## cubic yttrium oxide (Ia$\bar{3}$), O$_\text{i}$–O$_\text{i}$ center, lowest-energy configuration for each charge state
DD-r2SCAN results
remark: not checked against measurements
V$_{rel}$ (q = -2, E$_{F}$ = VBM): 17.8 Å3
ΔV$_{rel}$ (q = -2, E$_{F}$ = E$_{C}$): 8.4 Å3
biaxial strain coefficient of the defect formation energy ((001) plane, tensile positive), lowest value over all orientations, charge state -2, Fermi energy at the valence-band edge: -210 meV/%
maximum dE_f/dε over defect orientations for biaxial tensile strain in the (001) plane, q = -2, E$_{F}$ at the VBM: -146 meV/%
strain derivative of the defect formation energy for uniaxial stress along [110] (tensile strain positive), charge state -2, E$_{F}$ at the VBM, minimum over defect orientations: -134 meV/%
strain coefficient of the formation energy (tension positive) for uniaxial loading along [110] with free lateral relaxation, most positive over orientations, charge -2, Fermi level at E$_{V}$: -35 meV/%

## orthorhombic SnCu$_{2}$Te$_{3}$ (Imm2), geometry optimized at the r²SCAN level, axis convention a < c < b
LAK results
remark: without dispersion, so weakly bound layers or chains may lie too far apart; its Fermi surface is small, so slight doping could change this greatly; it has a gap, or nearly one, in some functional, so may be no metal
resistivity–mean free path product for transport along a, constant-λ approximation: 320 ×10⁻¹⁶ Ω m²
resistivity–mean free path product for transport along b, constant-λ approximation: 759 ×10⁻¹⁶ Ω m²
c-axis ρ₀λ figure of merit in the constant-mean-free-path approximation: 452 ×10⁻¹⁶ Ω m²
product of bulk resistivity and electron mean free path ρ$_{0λ}$ (constant λ, conductivity averaged over directions): 451 ×10⁻¹⁶ Ω m²

## 180° domain wall on the (10$\bar{1}$0) plane in wurtzite Al$_{0.167}$Sc$_{0.417}$Ga$_{0.417}$N, zigzag IDB*, single disorder realization, 216 sites
PBEsol on r2SCAN+rVV10 geometries results
remark: not checked against measurements
wall energy: 162 mJ/m²
mean areal energy barrier for flat-wall motion over one step: 252 mJ/m²

## surface reaction Al(CH$_{3}$)ClF_ads → Al(CH$_{3}$)F_ads + Cl_ads on RhAl(110), Al/Rh termination
RPBE//rev-vdW-DF2 results
remark: this method puts whole depositions too far uphill
surface reaction energy ΔE, each adsorbate in its own cell: -0.01 eV

## amorphous In-Ga-Zn-O (In:Ga:Zn = 5:1:3), O atom (bonded to 3 In and 1 Zn; 3.36 Å from the defect) at an O vacancy (charge 0; the missing O was bonded to 2 In, 1 Ga and 1 Zn; nearest metals In at 1.6 Å, In at 2.0 Å, Zn at 2.5 Å, Ga at 2.8 Å and Zn at 3.6 Å)
r2SCAN results
remark: not checked against measurements; a learned potential made the glass; with the core hole its sign may differ
O 1s binding energy shift in the initial-state approximation, relative to the O mean in the pristine film: -0.05 eV
O 1s BE shift (initial state only, same atom, defective minus pristine): -0.13 eV

## InGaZnO$_{4}$ (amorphous), Ga atom (bonded to 4 O; to 5 O without the defect; 3.95 Å from the defect) at an O vacancy (charge +2; the missing O was bonded to 1 In, 1 Ga and 1 Zn; nearest metals In at 2.2 Å, Ga at 2.4 Å, Zn at 2.7 Å, Zn at 2.8 Å and In at 3.2 Å)
HSE06 on r2SCAN geometries results
remark: such values missed their lab check; a learned potential made the glass
⁷¹Ga C_Q: -14.3 MHz

## the reaction Zn(C2H5)* + MoOF4* → Zn(C2H5)F* + MoOF3* on Mo(110)
r2SCAN+rVV10//rev-vdW-DF2 results
remark: this method puts whole depositions too far uphill
surface reaction energy ΔE, each adsorbate in its own cell: -0.17 eV

## gas-phase reaction Mg(nPr)2 → Mg(nPr) + nPr
a collision-limit estimate on ωB97M-V//PBE0-D3(BJ) results
remark: not checked against measurements
upper limit of log10 k∞ (k∞ in s⁻¹) at 200 °C: -7.2
upper limit of log10 k∞ (k∞ in s⁻¹) at 300 °C: -2.4
upper limit of log10 k∞ (k∞ in s⁻¹) at 400 °C: 1.0

## Cd-substituted wurtzite ZnO (25% cation-site substitution), (0001) film, in-plane biaxial strain -2%, a single quasi-random Zn$_{36}$Cd$_{12}$O$_{48}$ configuration
r2SCAN+rVV10 results
remark: not checked against measurements
lattice parameter a: 3.253 Å
lattice parameter c: 5.427 Å

## single-layer WS$_{2}$ with an amorphous HfO$_{2}$ overlayer, O atom (bonded to 1 H at 0.97 Å and 1 Hf at 1.93 Å with an angle of 124°; 1.4 Å into the amorphous HfO2 from the interface) in a stack
HSE06 on HSE06+D3(BJ) geometries results
remark: one small model of the interface
IAO partial charge on O in the ground state: -0.77 e

## bare Ru(0001), reaction Hf(NMe2)4 → C8H23HfN4* + H* (by C-H scission; Hf(NMe2)4 = tetrakis(dimethylamido)hafnium) at a full inhibitor layer of butanoic acid (bound by nPrCOOH → C4H7O2* + ½ H2; 6.3 per nm²), less one molecule per cell,, 1.57 nm² cell, gas at 10 Pa
transition-state theory on r2SCAN+rVV10 results
remark: not checked against measurements; a product has no bond to the surface, and might desorb; with estimated vibrations
log10 of the backward rate constant (s⁻¹) at 250 °C: 1.6

## third transition state in the aqueous cleavage of the Ge-H bond of Ge(SiH3)F2-H (a cluster model of SiGe) by HF2⁻, 3 further explicit waters, etchant at 1 mol/L, associative path; at this point: Ge-H breaks and H transfer
B3LYP-D4/C-PCM results
distance between the central Ge and the leaving H: 1.805 Å
imaginary frequency magnitude: 688 1/cm